Calculated properties

O–H bond scission in adsorbed OH on Ru(0001) with an O precoverage of 11.8 × 10^14 cm⁻², 1.02 nm² of surface per periodic cell; harmonic transition-state theory on RPBE//rev-vdW-DF2 (remark: the layer rearranges into a higher form than its reference, and a lower one may exist); log10 of the forward rate constant in s⁻¹ (200 °C): -0.5; log10 of the forward rate constant in s⁻¹ (300 °C): 1.9; log10 of the forward rate constant in s⁻¹ (400 °C): 3.5; log10 of the backward rate constant in s⁻¹ (300 °C, per site at unit coverages): 6.0
reaction MoOF4* + H* → MoOF3* + HF* on the Mo(110) surface; harmonic transition-state theory on rev-vdW-DF2 (remark: this method missed its lab check on barriers; the saddle is only one stage's, and another may be higher; DFT didn't follow the whole path); log10 of the forward rate constant in s⁻¹ (200 °C, per site at unit coverages): -2.3; log10 of the forward rate constant in s⁻¹ (300 °C, per site at unit coverages): 0.4; log10 of the forward rate constant in s⁻¹ (400 °C, per site at unit coverages): 2.3; log10 of the backward rate constant in s⁻¹ (300 °C, per site at unit coverages): 8.4
surface reaction AlH3(N(CH3)3)(ads) → AlH3(ads) + N(CH3)3(ads) on Al3Ti(110) with Al termination; harmonic transition-state theory on optB88-vdW//rev-vdW-DF2 (remark: the same calculation in rev-vdW-DF2 missed its lab check on barriers); log10 of the forward rate constant in s⁻¹ (200 °C): 7.7; log10 of the forward rate constant in s⁻¹ (300 °C): 8.7; log10 of the forward rate constant in s⁻¹ (400 °C): 9.4; log10 of the backward rate constant in s⁻¹ (300 °C, per site at unit coverages): 7.0; log10 of the reaction probability per collision from the gas (300 °C): 0.0
COOH* → CO2* + H* on Cu(111); harmonic transition-state theory on r2SCAN+rVV10//rev-vdW-DF2 (remark: the same calculation in rev-vdW-DF2 missed its lab check on barriers); log10 of the forward rate constant in s⁻¹ (200 °C): 1.5; log10 of the forward rate constant in s⁻¹ (300 °C): 3.6; log10 of the forward rate constant in s⁻¹ (400 °C): 5.1; log10 of the backward rate constant in s⁻¹ (300 °C, per site at unit coverages): -2.9
decomposition Ti(CH3)Cl* → Ti(CH3)* + Cl* over Al-terminated γ-TiAl(110); harmonic transition-state theory on optB88-vdW//rev-vdW-DF2 (remark: the same calculation in rev-vdW-DF2 missed its lab check on barriers); log10 of the forward rate constant in s⁻¹ (200 °C): 2.6; log10 of the forward rate constant in s⁻¹ (300 °C): 4.4; log10 of the forward rate constant in s⁻¹ (400 °C): 5.6; log10 of the backward rate constant in s⁻¹ (300 °C, per site at unit coverages): 12.3
reaction Ti(CH3NCH2)(N(CH3)2)* → Ti(N(CH3)2)* + CH3NCH2* on Si-terminated C54-TiSi2(111); harmonic transition-state theory on optB88-vdW//rev-vdW-DF2 (remark: the same calculation in rev-vdW-DF2 missed its lab check on barriers); log10 of the forward rate constant in s⁻¹ (200 °C): 5.1; log10 of the forward rate constant in s⁻¹ (300 °C): 6.4; log10 of the forward rate constant in s⁻¹ (400 °C): 7.3; log10 of the backward rate constant in s⁻¹ (300 °C, per site at unit coverages): 3.9
formation of Rh(CO)2* and CH3C(CH2)CH3* from Rh(CH3C(CH2)CH3)(CO)2* on RhAl(110) terminated by both Al and Rh atoms; harmonic transition-state theory on RPBE//rev-vdW-DF2; log10 of the forward rate constant in s⁻¹ (200 °C): 11.1; log10 of the forward rate constant in s⁻¹ (300 °C): 11.7; log10 of the forward rate constant in s⁻¹ (400 °C): 12.1; log10 of the backward rate constant in s⁻¹ (300 °C, per site at unit coverages): 12.8
reaction Ru(acac)2* → Ru(acac)* + acac* on Ru/Si-terminated CsCl-type RuSi(110), acac: acetylacetonate; harmonic transition-state theory on r2SCAN+rVV10//rev-vdW-DF2 (remark: the same calculation in rev-vdW-DF2 missed its lab check on barriers; the surface itself rearranges; DFT didn't follow the whole path); log10 of the forward rate constant in s⁻¹ (200 °C): 2.9; log10 of the forward rate constant in s⁻¹ (300 °C): 4.6; log10 of the forward rate constant in s⁻¹ (400 °C): 5.8; log10 of the backward rate constant in s⁻¹ (300 °C, per site at unit coverages): 8.3
SiHF2* → SiHF* + F* on Ir(111); harmonic transition-state theory on RPBE//rev-vdW-DF2; log10 of the forward rate constant in s⁻¹ (200 °C): -3.7; log10 of the forward rate constant in s⁻¹ (300 °C): -1.0; log10 of the forward rate constant in s⁻¹ (400 °C): 1.0; log10 of the backward rate constant in s⁻¹ (300 °C, per site at unit coverages): 8.7
elementary step CCC* → C2* + C* on CoAl(110) with mixed Al/Co termination; harmonic transition-state theory on optB88-vdW//rev-vdW-DF2 (remark: the same calculation in rev-vdW-DF2 missed its lab check on barriers; the program warned about an electronic state); log10 of the forward rate constant in s⁻¹ (200 °C): 0.0; log10 of the forward rate constant in s⁻¹ (300 °C): 2.2; log10 of the forward rate constant in s⁻¹ (400 °C): 3.8; log10 of the backward rate constant in s⁻¹ (300 °C, per site at unit coverages): 2.7
Ni/Si-terminated NiSi(111): SiH2OC(CH3)(CHC(CH3)(O))* -> acac* + SiH2*, acac: acetylacetonate; harmonic transition-state theory on r2SCAN+rVV10//rev-vdW-DF2 (remark: the same calculation in rev-vdW-DF2 missed its lab check on barriers; a lower path, on which other bonds change too, may exist); log10 of the forward rate constant in s⁻¹ (200 °C): 2.2; log10 of the forward rate constant in s⁻¹ (300 °C): 4.3; log10 of the forward rate constant in s⁻¹ (400 °C): 5.8; log10 of the backward rate constant in s⁻¹ (300 °C, per site at unit coverages): 2.7
CH2NH2(a) → CHNH2(a) + H(a) on the Al-terminated (001) face of θ-CuAl2; harmonic transition-state theory on rev-vdW-DF2 (remark: this method missed its lab check on barriers); log10 of the forward rate constant in s⁻¹ (200 °C): -0.9; log10 of the forward rate constant in s⁻¹ (300 °C): 1.6; log10 of the forward rate constant in s⁻¹ (400 °C): 3.3; log10 of the backward rate constant in s⁻¹ (300 °C, per site at unit coverages): 0.0
surface reaction NbF5(ads) + SiI3(ads) → NbF4(ads) + SiFI3(ads) on Si-terminated NbSi2(10-12); harmonic transition-state theory on RPBE//rev-vdW-DF2 (remark: further bonds break past the saddle); log10 of the forward rate constant in s⁻¹ (200 °C, per site at unit coverages): 3.0; log10 of the forward rate constant in s⁻¹ (300 °C, per site at unit coverages): 4.5; log10 of the forward rate constant in s⁻¹ (400 °C, per site at unit coverages): 5.6; log10 of the backward rate constant in s⁻¹ (300 °C, per site at unit coverages): 0.1
CH3N(C)CH2CCH* dissociation into CH3N(C)CH2C* and CH* on Ni(111); harmonic transition-state theory on r2SCAN+rVV10//rev-vdW-DF2 (remark: the same calculation in rev-vdW-DF2 missed its lab check on barriers); log10 of the forward rate constant in s⁻¹ (200 °C): -0.1; log10 of the forward rate constant in s⁻¹ (300 °C): 2.2; log10 of the forward rate constant in s⁻¹ (400 °C): 3.8; log10 of the backward rate constant in s⁻¹ (300 °C, per site at unit coverages): 7.2
the reaction (CH3)3CNH* → (CH3)3CN* + H* on W(110); harmonic transition-state theory on rev-vdW-DF2 (remark: this method missed its lab check on barriers); log10 of the forward rate constant in s⁻¹ (200 °C): 11.5; log10 of the forward rate constant in s⁻¹ (300 °C): 11.8; log10 of the forward rate constant in s⁻¹ (400 °C): 12.1; log10 of the backward rate constant in s⁻¹ (300 °C, per site at unit coverages): -0.1
the reaction SiH3SiH2SiH2* → SiH2SiH2* + SiH3* on Si-terminated tetragonal WSi2(112); harmonic transition-state theory on r2SCAN+rVV10//rev-vdW-DF2 (remark: the same calculation in rev-vdW-DF2 missed its lab check on barriers); log10 of the forward rate constant in s⁻¹ (200 °C): 5.1; log10 of the forward rate constant in s⁻¹ (300 °C): 6.4; log10 of the forward rate constant in s⁻¹ (400 °C): 7.3; log10 of the backward rate constant in s⁻¹ (300 °C, per site at unit coverages): -2.8
*SiHF3 → *SiHF2 + *F on TaSi2(10-12) (Si-terminated); harmonic transition-state theory on optB88-vdW//rev-vdW-DF2 (remark: the same calculation in rev-vdW-DF2 missed its lab check on barriers; a lower path, on which other bonds change too, may exist); log10 of the forward rate constant in s⁻¹ (200 °C): 2.7; log10 of the forward rate constant in s⁻¹ (300 °C): 4.2; log10 of the forward rate constant in s⁻¹ (400 °C): 5.3; log10 of the backward rate constant in s⁻¹ (300 °C, per site at unit coverages): 4.8; log10 of the reaction probability per collision from the gas (300 °C): -8.5
CHCHO* → C2H2* + O* on Rh(211); harmonic transition-state theory on r2SCAN+rVV10//rev-vdW-DF2 (remark: the same calculation in rev-vdW-DF2 missed its lab check on barriers; the slab's lower magnetic state isn't used); log10 of the forward rate constant in s⁻¹ (200 °C): 6.7; log10 of the forward rate constant in s⁻¹ (300 °C): 7.7; log10 of the forward rate constant in s⁻¹ (400 °C): 8.4; log10 of the backward rate constant in s⁻¹ (300 °C, per site at unit coverages): 1.9
*AlH3 → *AlH2 + *H on RuAl(100) (Al-terminated); harmonic transition-state theory on RPBE//rev-vdW-DF2; log10 of the forward rate constant in s⁻¹ (200 °C): 5.3; log10 of the forward rate constant in s⁻¹ (300 °C): 6.6; log10 of the forward rate constant in s⁻¹ (400 °C): 7.6; log10 of the backward rate constant in s⁻¹ (300 °C, per site at unit coverages): 8.7; log10 of the reaction probability per collision from the gas (300 °C): 0.0
cleavage of adsorbed TiHNF into adsorbed TiHF and one N adatom on the (N,Ti)-terminated (100) face of TiN; harmonic transition-state theory on RPBE//rev-vdW-DF2; log10 of the forward rate constant in s⁻¹ (200 °C): -19.6; log10 of the forward rate constant in s⁻¹ (300 °C): -13.9; log10 of the forward rate constant in s⁻¹ (400 °C): -9.9; log10 of the backward rate constant in s⁻¹ (300 °C, per site at unit coverages): 11.4
the reaction Mo(C6H6)* → Mo* + C6H6* on Si-terminated tetragonal MoSi2(112); harmonic transition-state theory on r2SCAN+rVV10//rev-vdW-DF2 (remark: the same calculation in rev-vdW-DF2 missed its lab check on barriers; only an estimate, as no saddle converged); log10 of the forward rate constant in s⁻¹ (200 °C): -10.4; log10 of the forward rate constant in s⁻¹ (300 °C): -6.1; log10 of the forward rate constant in s⁻¹ (400 °C): -3.1; log10 of the backward rate constant in s⁻¹ (300 °C, per site at unit coverages): 10.2
*CH2 → *CH + *H on CoSi2(111) (Si-terminated); harmonic transition-state theory on r2SCAN+rVV10//rev-vdW-DF2 (remark: the same calculation in rev-vdW-DF2 missed its lab check on barriers); log10 of the forward rate constant in s⁻¹ (200 °C): -5.0; log10 of the forward rate constant in s⁻¹ (300 °C): -1.8; log10 of the forward rate constant in s⁻¹ (400 °C): 0.4; log10 of the backward rate constant in s⁻¹ (300 °C, per site at unit coverages): 3.3
surface dissociation step CH3CH2CH* + * → CH3CH2C* + H* on Co/Si-terminated CoSi(100); harmonic transition-state theory on optB88-vdW//rev-vdW-DF2 (remark: the same calculation in rev-vdW-DF2 missed its lab check on barriers); log10 of the forward rate constant in s⁻¹ (200 °C): 7.1; log10 of the forward rate constant in s⁻¹ (300 °C): 8.2; log10 of the forward rate constant in s⁻¹ (400 °C): 9.0; log10 of the backward rate constant in s⁻¹ (300 °C, per site at unit coverages): 9.6
reaction cyclo[CH(SiH3)CHCHCHCH]* → cyclo[CH(SiH2)CHCHCHCH]* + H* on Si-terminated TiSi(210) (axes b < c < a); harmonic transition-state theory on RPBE//rev-vdW-DF2; log10 of the forward rate constant in s⁻¹ (200 °C): 9.9; log10 of the forward rate constant in s⁻¹ (300 °C): 10.5; log10 of the forward rate constant in s⁻¹ (400 °C): 10.9; log10 of the backward rate constant in s⁻¹ (300 °C, per site at unit coverages): 10.1; log10 of the reaction probability per collision from the gas (300 °C): -5.4
CH3NH2* dissociation to CH3* + NH2* on NiSi2(111)-Si; harmonic transition-state theory on RPBE//rev-vdW-DF2; log10 of the forward rate constant in s⁻¹ (200 °C): -5.6; log10 of the forward rate constant in s⁻¹ (300 °C): -2.4; log10 of the forward rate constant in s⁻¹ (400 °C): -0.1; log10 of the backward rate constant in s⁻¹ (300 °C, per site at unit coverages): -13.1; log10 of the reaction probability per collision from the gas (300 °C): -15.3
the reaction SiHF2* → SiHF* + F* on Si-terminated IrSi(011) (axes b < a < c); harmonic transition-state theory on RPBE//rev-vdW-DF2 (remark: the saddle has no imaginary mode on a rigid slab; the barrier may be far too high, as the path may not begin at the reactant's lowest pose); log10 of the forward rate constant in s⁻¹ (200 °C): 7.9; log10 of the forward rate constant in s⁻¹ (300 °C): 8.7; log10 of the forward rate constant in s⁻¹ (400 °C): 9.3; log10 of the backward rate constant in s⁻¹ (300 °C, per site at unit coverages): 6.6
SiClN(CH3)2* dissociation to N(CH3)2* + SiCl* on Mo3Si(110)-Si; harmonic transition-state theory on r2SCAN+rVV10//rev-vdW-DF2 (remark: the same calculation in rev-vdW-DF2 missed its lab check on barriers); log10 of the forward rate constant in s⁻¹ (200 °C): 5.9; log10 of the forward rate constant in s⁻¹ (300 °C): 7.1; log10 of the forward rate constant in s⁻¹ (400 °C): 8.0; log10 of the backward rate constant in s⁻¹ (300 °C, per site at unit coverages): 9.3
TaBr_ads → Ta_ads + Br_ads on Al3Ta(110), Al-terminated; harmonic transition-state theory on r2SCAN+rVV10//rev-vdW-DF2 (remark: the same calculation in rev-vdW-DF2 missed its lab check on barriers); log10 of the forward rate constant in s⁻¹ (200 °C): 0.2; log10 of the forward rate constant in s⁻¹ (300 °C): 2.4; log10 of the forward rate constant in s⁻¹ (400 °C): 3.9; log10 of the backward rate constant in s⁻¹ (300 °C, per site at unit coverages): 10.7
the reaction Ir(CH3C(O)CHC(CH2)O)* → Ir* + CH3C(O)CHC(CH2)O* on Al/Ir-terminated IrAl(110); harmonic transition-state theory on r2SCAN+rVV10//rev-vdW-DF2 (remark: the same calculation in rev-vdW-DF2 missed its lab check on barriers; an earlier saddle may be higher; the saddle is mainly another motion than the bond's breaking); log10 of the forward rate constant in s⁻¹ (200 °C): -0.8; log10 of the forward rate constant in s⁻¹ (300 °C): 1.8; log10 of the forward rate constant in s⁻¹ (400 °C): 3.6; log10 of the backward rate constant in s⁻¹ (300 °C, per site at unit coverages): 2.6
reaction Ni(iPr-amd)2* → Ni(CH3CH(CH2)NC(CH3)NCH(CH3)CH3)(iPr-amd)* + H* on Al/Ni-terminated NiAl(110) precovered with 8.5 H per nm², 1.64 nm² cell, iPr-amd: N,N'-diisopropylacetamidinate; harmonic transition-state theory on optB88-vdW//rev-vdW-DF2 (remark: the same calculation in rev-vdW-DF2 missed its lab check on clean surfaces' barriers; may be too fast, as any rise to the separated fragments isn't counted); log10 of the forward rate constant in s⁻¹ (200 °C): 1.3; log10 of the forward rate constant in s⁻¹ (300 °C): 3.5; log10 of the forward rate constant in s⁻¹ (400 °C): 5.0
surface reaction MoO2(NH2)Br2(ads) → MoO2(NH2)Br(ads) + Br(ads) on the Mo/N-terminated (001) plane of β-Mo2N; harmonic transition-state theory on r2SCAN+rVV10//rev-vdW-DF2 (remark: the same calculation in rev-vdW-DF2 missed its lab check on barriers); log10 of the forward rate constant in s⁻¹ (200 °C): 11.3; log10 of the forward rate constant in s⁻¹ (300 °C): 11.5; log10 of the forward rate constant in s⁻¹ (400 °C): 11.6; log10 of the backward rate constant in s⁻¹ (300 °C, per site at unit coverages): -0.3
reaction SiH2I2* → SiH2I* + I* on Si-terminated PtSi(011) (axes b < a < c) precovered with 3.8 CH2CHCH2 per nm², 1.58 nm² of surface per periodic cell; harmonic transition-state theory on RPBE//rev-vdW-DF2 (remark: the barrier may be too high, as the path starts above the reactants' lowest state; the reactant is unbound in this method, so this means little); log10 of the forward rate constant in s⁻¹ (200 °C): 0.1; log10 of the forward rate constant in s⁻¹ (300 °C): 2.3; log10 of the forward rate constant in s⁻¹ (400 °C): 3.8